formula, theory, remark, result
single Co adatom on one layer of pseudomorphic Mo on Ru(0001), transition-state theory on r2SCAN+rVV10, "not checked against measurements; functionals disagree on its spin; the added element's arrangement is assumed; only a scale, as the barrier is under 3 kT", site-to-site jump frequency per path along the easiest direction at 400 °C 3.3e+11 s⁻¹
a single Mo adatom on Cu(100) with Ti in a quarter of its top layer, transition-state theory on PBEsol, "not checked against measurements; the search for paths was incomplete; the adatom is metastable, as it's lower once it enters or rearranges the surface; a saddle lies slightly off the traced path; the added element's arrangement is assumed; the prefactor is assumed, and may be tenfold off", site-to-site jump frequency per path along the easiest direction at 25 °C 13 s⁻¹; site-to-site jump frequency per path along the easiest direction at 100 °C 3600 s⁻¹; site-to-site jump frequency per path along the easiest direction at 250 °C 2.4e+06 s⁻¹; site-to-site jump frequency per path along the easiest direction at 400 °C 9.4e+07 s⁻¹
single Mo adatom on Co(0001) with 0.25 ML Mg substituted into the top layer, transition-state theory on RPBE, "not checked against measurements; the adatom is metastable, as it's lower once it enters or rearranges the surface; the added element's arrangement is assumed", site-to-site jump frequency per path along the easiest direction at 25 °C 1.4e-11 s⁻¹; site-to-site jump frequency per path along the easiest direction at 100 °C 7.9e-07 s⁻¹; site-to-site jump frequency per path along the easiest direction at 250 °C 0.20 s⁻¹; site-to-site jump frequency per path along the easiest direction at 400 °C 200 s⁻¹
single Nb adatom on a pseudomorphic Nb bilayer on the Mo(110) surface, transition-state theory on PBEsol with r2SCAN+rVV10's prefactor, not checked against measurements; functionals disagree on its spin; the added element's arrangement is assumed, site-to-site jump frequency per path along the easiest direction at 25 °C 1.2e+09 s⁻¹; site-to-site jump frequency per path along the easiest direction at 100 °C 5.2e+09 s⁻¹; site-to-site jump frequency per path along the easiest direction at 250 °C 2.8e+10 s⁻¹; site-to-site jump frequency per path along the easiest direction at 400 °C 7.1e+10 s⁻¹